1. CSi9 (space group I-4m2, tetragonal), P incorporated on the Si sublattice (P_Si) (site 1 of 5), 1 in 45: PBEsol (remark: doubtful: it includes the strain energy of another functional's geometry) substitution energy E_sub -0.04 eV
2. ordered Ge1.5Si1.5N4 (space group R3, rhombohedral), neutral N vacancy (V_N) (next to 2 Ge and 1 Si), 28-atom cell, from the pure elements: LDA (remark: doubtful: it includes the strain energy of another functional's geometry) formation energy 4.02 eV